## CsKIn2O2 (space group Cm)
N12 results
energy of formation: -1.0 eV/atom

## Ge₂Pb₇C (space group R3m)
LDA results
energy of formation: 0.6 eV/atom